Computed values

Crystal	Space group	Case	Theory	Remark	Result
SrScCuTe3	P21/m, monoclinic	(010)-oriented surface, 8.4 Å film	HSE06	-	mean nearest-neighbor separation 2.755 angstrom; z_max − z_min of the slab's atomic positions 7.515 angstrom; minimum distance between any two atoms 2.552 angstrom
Au5CuSn6	P-31m, trigonal	(10-10)-oriented surface, 12.9 Å film	r²SCAN	-	mean nearest-neighbor separation 2.723 angstrom; z_max − z_min of the slab's atomic positions 10.64 angstrom; minimum distance between any two atoms 2.683 angstrom
TiFeCuAl	F-43m	(110) surface, 8.3 Å film	PBEsol	doubtful	mean nearest-neighbor separation 2.465 angstrom; z_max − z_min of the slab's atomic positions 6.254 angstrom; minimum distance between any two atoms 2.385 angstrom
BSi2P	I-42d, tetragonal	(110)-oriented surface, 15.8 Å film	r²SCAN	-	mean nearest-neighbor separation 2.049 angstrom; z_max − z_min of the slab's atomic positions 14.46 angstrom; minimum distance between any two atoms 1.888 angstrom
Co3CuAl2	P3m1	(11-20) surface, 7.8 Å film	PBEsol	-	mean nearest-neighbor separation 2.371 angstrom; z_max − z_min of the slab's atomic positions 6.965 angstrom; minimum distance between any two atoms 2.288 angstrom
MgSn7O8	Amm2	sheet, 1 layer	rev-vdW-DF2	-	mean nearest-neighbor separation 2.159 angstrom; vertical height h between the lowest and highest atoms 2.409 angstrom; a-axis length 7.637 angstrom; b 7.680 angstrom
Nb2CoSi2	C2/m, monoclinic	(001)-oriented surface, 15.9 Å film	r²SCAN	-	mean nearest-neighbor separation 2.375 angstrom; z_max − z_min of the slab's atomic positions 14.24 angstrom; minimum distance between any two atoms 2.186 angstrom
Co2N	Pnnm, orthorhombic	(100)-oriented surface, 4.2 Å film	PBEsol	-	mean nearest-neighbor separation 1.816 angstrom; z_max − z_min of the slab's atomic positions 2.895 angstrom; minimum distance between any two atoms 1.785 angstrom
ordered In0.5Ga0.5S	C2/c, monoclinic	(100)-oriented surface, 11.7 Å film	r²SCAN	-	mean nearest-neighbor separation 2.431 angstrom; z_max − z_min of the slab's atomic positions 9.866 angstrom; minimum distance between any two atoms 2.281 angstrom
K2NiF6	Fm-3m, cubic	(110)-oriented surface, 11.4 Å film	HSE06	-	mean nearest-neighbor separation 1.994 angstrom; z_max − z_min of the slab's atomic positions 10.93 angstrom; minimum distance between any two atoms 1.757 angstrom
V4InGaC2	P-6m2, hexagonal	(11-20)-oriented surface, 7.4 Å film	r²SCAN	-	mean nearest-neighbor separation 2.155 angstrom; z_max − z_min of the slab's atomic positions 6.388 angstrom; minimum distance between any two atoms 1.882 angstrom
Sc3Rh	Pnma, orthorhombic	(001)-oriented surface, 9.0 Å film	r²SCAN	-	mean nearest-neighbor separation 2.647 angstrom; z_max − z_min of the slab's atomic positions 8.230 angstrom; minimum distance between any two atoms 2.515 angstrom
Pb3SeTe2	P4/nmm, tetragonal	(100)-oriented surface, 11.3 Å film	HSE06	-	mean nearest-neighbor separation 2.962 angstrom; z_max − z_min of the slab's atomic positions 9.290 angstrom; minimum distance between any two atoms 2.738 angstrom
ordered HfS0.5Te1.5	C2/m, monoclinic	isolated sheet, 3 layers	r2SCAN+D3(BJ)	-	mean nearest-neighbor separation 2.698 angstrom; vertical height h between the lowest and highest atoms 17.82 angstrom; mean interlayer d-spacing 6.995 angstrom
Ta2Te3	C2/m	sheet, 2 layers	r2SCAN+D3(BJ)	-	mean nearest-neighbor separation 2.797 angstrom; vertical height h between the lowest and highest atoms 12.15 angstrom; mean interlayer d-spacing 7.248 angstrom
Zr3CoNi2Al3	-	(10-10) film, about 12 Å thick (on the ordered crystal's own axes), with Fe for the outermost Ni	PBEsol	-	mean nearest-neighbor separation 2.504 angstrom; vertical height h between the lowest and highest atoms 10.26 angstrom; separation between a replacement atom and the closest atom in the rest of the thin film 2.488 angstrom
Nb4V2Mo3	P-3m1, trigonal	(11-20)-oriented surface, 9.0 Å film	r²SCAN	-	mean nearest-neighbor separation 2.639 angstrom; z_max − z_min of the slab's atomic positions 6.753 angstrom; minimum distance between any two atoms 2.563 angstrom
BaVAs2O8	C2/m, monoclinic	(100)-oriented surface, 4.1 Å film	r²SCAN	-	mean nearest-neighbor separation 1.791 angstrom; z_max − z_min of the slab's atomic positions 3.372 angstrom; minimum distance between any two atoms 1.672 angstrom
SrAgBi	P63mc, hexagonal	(11-20)-oriented surface, 9.8 Å film	PBEsol	-	mean nearest-neighbor separation 2.962 angstrom; z_max − z_min of the slab's atomic positions 7.701 angstrom; minimum distance between any two atoms 2.859 angstrom
half-Heusler HfPtPb	-	(110)-oriented surface, 6.8 Å film	r²SCAN	-	mean nearest-neighbor separation 2.763 angstrom; z_max − z_min of the slab's atomic positions 5.419 angstrom; minimum distance between any two atoms 2.648 angstrom
V4SiSb2	I4/mcm, tetragonal	(101)-oriented surface, 10.5 Å film	r²SCAN	-	mean nearest-neighbor separation 2.478 angstrom; z_max − z_min of the slab's atomic positions 9.498 angstrom; minimum distance between any two atoms 2.364 angstrom
Hf2TiSe4Te2	C2/m	sheet, 1 layer	r2SCAN+D3(BJ)	-	mean nearest-neighbor separation 2.658 angstrom; vertical height h between the lowest and highest atoms 3.643 angstrom; a-axis length 3.758 angstrom; b 19.55 angstrom
Ta5Nb4Ru	P4/mmm, tetragonal	(101)-oriented surface, 9.5 Å film	r²SCAN	-	mean nearest-neighbor separation 2.718 angstrom; z_max − z_min of the slab's atomic positions 8.692 angstrom; minimum distance between any two atoms 2.490 angstrom
CaPdCuGa	R3m, rhombohedral	(11-20)-oriented surface, 17.1 Å film	r²SCAN	-	mean nearest-neighbor separation 2.588 angstrom; z_max − z_min of the slab's atomic positions 14.93 angstrom; minimum distance between any two atoms 2.455 angstrom
ZrSnTe3S	-	isolated sheet	r²SCAN	-	mean nearest-neighbor separation 2.726 angstrom; vertical height h between the lowest and highest atoms 3.402 angstrom; a-axis length 3.911 angstrom; b 7.288 angstrom; average distance from Te to its 3 nearest neighbors 2.945 angstrom; average distance from S to its 3 nearest neighbors 2.785 angstrom
HfZrAsP	P-3m1	(11-20) surface, 5.5 Å film	r²SCAN	-	mean nearest-neighbor separation 2.517 angstrom; z_max − z_min of the slab's atomic positions 4.014 angstrom; minimum distance between any two atoms 2.429 angstrom
ZrTiSn	-	(001)-oriented film, about 8 Å thick (on the ordered crystal's own axes), with Ga for the outermost Sn	PBEsol	-	mean nearest-neighbor separation 2.802 angstrom; vertical height h between the lowest and highest atoms 4.750 angstrom; separation between a replacement atom and the closest atom in the rest of the thin film 2.790 angstrom
Ba6O5F	C2/m, monoclinic	(010)-oriented surface, 11.6 Å film	r²SCAN	-	mean nearest-neighbor separation 2.541 angstrom; z_max − z_min of the slab's atomic positions 10.26 angstrom; minimum distance between any two atoms 2.449 angstrom
ordered InP0.5As0.5	Pca21, orthorhombic	(100)-oriented surface, 10.9 Å film	r²SCAN	-	mean nearest-neighbor separation 2.541 angstrom; z_max − z_min of the slab's atomic positions 9.612 angstrom; minimum distance between any two atoms 2.466 angstrom
TiNbAlN	P-6m2, hexagonal	(11-20)-oriented surface, 4.5 Å film	r²SCAN	-	mean nearest-neighbor separation 2.196 angstrom; z_max − z_min of the slab's atomic positions 2.946 angstrom; minimum distance between any two atoms 1.929 angstrom
TiNb5Mo6	Immm, orthorhombic	(001)-oriented surface, 20.3 Å film	r²SCAN	-	mean nearest-neighbor separation 2.745 angstrom; z_max − z_min of the slab's atomic positions 18.08 angstrom; minimum distance between any two atoms 2.690 angstrom
Zn5SSe3Te	R3m, rhombohedral	(11-20)-oriented surface, 6.0 Å film	HSE06	-	mean nearest-neighbor separation 2.399 angstrom; z_max − z_min of the slab's atomic positions 4.784 angstrom; minimum distance between any two atoms 2.267 angstrom